Compound & Space group & Case & Functional & Remark & Surface energy σ [J m⁻²] & experiment \\
\hline
Cu2Sb-type MnAlGe & P4/nmm & (001) surface, 17.5 Å film & PW91 & doubtful: it includes the strain energy of another functional's geometry & 1.21 & - \\
CsCl-type SiRu & Pm-3m & (110) surface, 4.1 Å film & DFT (r2SCAN) & - & 1.90 & - \\
rutile TiO2 & P42/mnm & (110) surface, 9.7 Å film & DFT (r2SCAN) & - & 0.96 & TiO2 (rutile, P42/mnm): mean surface energy 2.2 J/m² (anhydrous surface) \\
Pb2SnSe2Te & I4/mmm & (110) surface plane, 6.1 Å thick & DFT (r2SCAN) & doubtful: it includes the strain energy of another functional's geometry & 0.17 & - \\
ordered Ga0.5Al0.5N & P3m1 & (11-20) surface plane, 9.4 Å thick & DFT (LDA) & doubtful: it includes the strain energy of another functional's geometry & 2.29 & - \\
MnFe2CoNi2 intermetallic & P2/m & (001) surface plane, 6.1 Å thick & DFT-PBE & - & 1.85 & - \\
rock-salt ZrN & Fm-3m & (001) surface plane, 6.9 Å thick & PET-OMAD-S (machine-learned potential) & - & 1.43 & - \\
ordered ZnSe0.5Te0.5 & P3m1 & (11-20) surface plane, 6.2 Å thick & DFT (LDA) & - & 0.40 & - \\
FeSi-type CoSi & - & (001) surface plane, 8.8 Å thick & PW91 & doubtful: it includes the strain energy of another functional's geometry & 1.80 & - \\
ordered PbS0.8Se0.2 & R-3m & (11-20) surface plane, 8.4 Å thick & MS2 & doubtful: it includes the strain energy of another functional's geometry & 0.35 & - \\
ordered Cd0.5Hg0.5Te & P3m1 & (11-20) surface plane, 11.5 Å thick & DFT (r2SCAN) & - & 0.18 & - \\
LiGa3 & Pm-3m & (111) surface, 7.0 Å film & SCAN & doubtful: it includes the strain energy of another functional's geometry & 0.60 & - \\
ordered In0.5Al0.5As0.5Sb0.5 & R3m & (11-20) surface plane, 3.9 Å thick & PET-MAD-S 1.6 (machine-learned potential) & - & 0.21 & - \\
wurtzite BN & - & (10-10) surface plane, 15.5 Å thick & DFT-PBEsol & doubtful: it includes the strain energy of another functional's geometry & 2.58 & - \\
NiCu5 intermetallic & C2/m & (100) surface plane, 12.2 Å thick & DFT (r2SCAN) & - & 1.61 & - \\
W & Im-3m & (111) surface, 5.5 Å film & EAM (force field) & - & 3.32 & W (Im-3m): mean surface energy 2.9 J/m² (crystal-vapor) \\
Ga3AsSb2 & I-4m2 & (100) surface, 4.2 Å film & DFT-PBEsol & - & 0.49 & - \\
ordered W0.5Mo0.5Si2 & Cmmm & (100) surface plane, 9.0 Å thick & DFT (r2SCAN) & - & 2.36 & - \\
NiCuIn intermetallic & P3m1 & (11-20) surface plane, 6.3 Å thick & PET-OMat-S (machine-learned potential) & - & 1.04 & - \\
CuPt-ordered GaP0.5As0.5 & R3m & (11-20) surface plane, 7.8 Å thick & DFT-PBE & doubtful: it includes the strain energy of another functional's geometry & 0.61 & - \\
Ag & Fm-3m & (001) surface, 10.4 Å film & DFT-PBE & - & 0.82 & Ag (Fm-3m): mean surface energy 1.1 J/m² (solid-vapour, at the melting point) \\
LuS & P63/mmc & (10-10) surface, 18.8 Å film & DFT-PBEsol & - & 1.05 & - \\
cobalt nickel silicide CoNi2Si6 & Immm & (110) surface plane, 6.2 Å thick & DFT-PBEsol & - & 1.39 & - \\
HfTi2 intermetallic & P-6m2 & (11-20) surface plane, 9.3 Å thick & DFT-PBEsol & - & 2.07 & - \\
Mn3Sn intermetallic & P63/mmc & (0001) surface plane, 6.4 Å thick & SevenNet-l3i5 (machine-learned potential) & - & 1.15 & - \\
cobalt copper telluride CoCuTe4 & P21/c & (001) surface plane, 12.7 Å thick & DFT-PBE & doubtful: it includes the strain energy of another functional's geometry & 0.29 & - \\
α-cristobalite GeO2 & - & (001) surface plane, 9.1 Å thick & PBE+D3(BJ) & doubtful: it includes the strain energy of another functional's geometry & 1.48 & - \\
hafnium palladium silicide HfPdSi & Pnma & (010) surface plane, 5.8 Å thick & PET-OMat-S+D3(BJ) (machine-learned potential) & - & 2.72 & - \\
cubic BAs & - & (110) surface plane, 15.3 Å thick & DFT-PBEsol & doubtful: it includes the strain energy of another functional's geometry & 1.67 & - \\
magnesium copper tin selenide MgCu2SnSe4 & C2/m & (100) surface plane, 6.3 Å thick & DFT-PBE & - & 0.28 & - \\
In2AlP2Sb & Imm2 & (010) surface plane, 4.3 Å thick & DFT (r2SCAN) & - & 0.54 & - \\
tantalum oxide Ta2O5 & Cmmm & (010) surface plane, 19.5 Å thick & DFT-PBEsol & - & 0.75 & - \\